When a (100) slab of tetragonal Cs2PtH4 (cesium platinum hydride) in P4_2/mnm, #136 (slab thickness = 6.1 Å) is calculated with DFT (PBEsol), the ionization energy is 4.28 eV.
We ran r2SCAN+D3(BJ) on a (101) slab of tetragonal intermetallic Ca5PdAg4 in P4/mmm, #123 (slab thickness = 7.1 Å) and found that its near-Fermi-level density of states (DOS, window half-width ≈ 0.2 eV) is 0.444 states/eV per atom.
When monoclinic Ti2Cr2C3 (titanium chromium carbide) in C2/m, #12 is calculated with DFT (PBEsol), the average volume per atom is 10.2 Å³/atom.
We ran HSE06+D3 on a nanosheet of monoclinic HfSSe in Cm, #8 (layer count 1) and found that its mean nearest-neighbour distance is 2.574 angstrom, its vertical distance between the top and bottom atoms is 3.236 angstrom, its a is 3.684 angstrom and its unit-cell parameter b is 31.86 angstrom.
When triclinic CrPSe4 in P-1, #2 is calculated with DFT (LDA), the largest local spin magnetic moment μ_spin is 3.125 μB.
When the (100) surface of TaZn8 in I4/mmm (4.1 Å film) is calculated with hybrid DFT (HSE06), the calculated VBM–CBM gap is 0.00 eV.
We ran DFT (r2SCAN) on a (10-10) slab of hexagonal intermetallic MnSn in P6/mmm, #191 (slab thickness = 7.7 Å) and found that its specific surface energy is 0.88 J/m².
We ran BEEF-vdW on hexagonal intermetallic Ba2CuZn in P6_3/mmc, #194 and found that its near-Fermi-level density of states (DOS, window half-width ≈ 0.2 eV) is 0.850 states/eV per atom.
We ran DFT (r2SCAN) on Pt-site Al (next to 8 Cu and 4 Pt) in monoclinic intermetallic Pt5PdCu6 in P2/m, #10 (site fraction 1/10) (remark: doubtful: it includes the strain energy of another functional's geometry) and found that its substitutional energy is -1.89 eV.
When La2CoSi in R3m is calculated with DFT (PBEsol), the near-Fermi-level density of states (DOS, window half-width ≈ 0.2 eV) is 1.039 states/eV per atom, the average Fermi velocity is 2.209 10⁵ m/s, the elastic stiffness coefficient c11 is 44.39 GPa, the elastic stiffness coefficient c12 is 52.32 GPa, the elastic stiffness coefficient c13 is 11.54 GPa and the elastic stiffness coefficient c33 is 40.89 GPa.
We ran HSE06+D3 on a sheet of InSbS3 in C2/m (1 layer) and found that its calculated VBM–CBM gap is 1.92 eV.
When a neutral Zn vacancy in Zr4ZnN3 in P63/mmc (48-atom cell) is calculated with DFT (PBEsol), the near-Fermi-level density of states (DOS, window half-width ≈ 0.4 eV) is 0.459 states/eV per atom.
When a neutral As-on-Ga antisite (site 4 of 4) in Ga4AlAs5 in Cm (30-atom cell) is calculated with HSE06@PBE, the calculated largest E_g near the Fermi energy is 0.787 eV and the calculated electronic gap between occupied and empty levels is 0.787 eV. In experiments on Al0.2Ga0.8As (alloy, F-43m), the band gap is 1.76 eV (film, low temperature, -400 mV bias, photocurrent onset).
We ran DFT (PBEsol) on orthorhombic intermetallic BaZnSn in Cmcm, #63 and found that its a is 4.640 angstrom, its unit-cell parameter b is 8.051 angstrom, its length of lattice vector c is 9.774 angstrom, its theoretical density is 5.848 g/cm³, its mean nearest-neighbour distance is 2.993 angstrom and its avg. distance from Ba to its 12 NNs is 3.628 angstrom.
We ran DFT (PBEsol) on TaNi2Al5 in I4/mmm (remark: without LO-TO splitting) and found that its highest-frequency Γ mode without LO–TO splitting is 371 cm⁻¹.
We ran PBEsol+DMFT on FeCoNi4 in Pm and found that its maximum dynamically screened moment of a d shell in the paramagnetic state is 2.380 μB and its maximum instantaneous local moment of a d shell is 2.660 μB.
We ran DFT (r2SCAN) on the (11-20) surface of Al2WO6 in P-31m (9.5 Å film) and found that its ionization energy is 7.72 eV.
We ran hybrid DFT (HSE06) on I substituting for Se (next to 1 Pt and 2 Ti) in TiPtS2Se2 in Pm (1 in 8) (remark: doubtful: it includes the strain energy of another functional's geometry) and found that its substitutional energy is 0.61 eV.
When a (11-20) slab of rhombohedral intermetallic Zr2Ni3Sn2 in R3m, #160 (slab thickness = 8.7 Å) is calculated with DFT (PBEsol), the specific surface energy is 1.78 J/m².
We ran hybrid DFT (HSE06) on CeO in Fm-3m and found that its near-Fermi-level density of states (DOS, window half-width ≈ 0.2 eV) is 0.370 states/eV per atom and its average Fermi velocity is 2.785 10⁵ m/s.
We ran DFT (LDA) on a (11-20) slab of alpha-Zr2N2S (slab thickness = 3.6 Å) and found that its ionization energy is 5.00 eV.
We ran hybrid DFT (HSE06) on Sn substituting for Ga (site 1 of 2) in In3Ga2Al3As8 in Cm (1 in 6) (remark: doubtful) and found that its calculated largest E_g near the Fermi energy is 0.436 eV.
When Ga-site Hg in orthorhombic Ga2MnWO8 (gallium manganese tungsten oxide) in Cmmm, #65 (site fraction 1/8) is calculated with DFT (r2SCAN), the largest local spin magnetic moment μ_spin is 2.585 μB.
When a (100) slab of tetragonal AlTiTaO6 (aluminum titanium tantalum oxide) in P4_2nm, #102 (slab thickness = 6.9 Å) is calculated with DFT (r2SCAN), the calculated minimum direct band gap is 2.930 eV.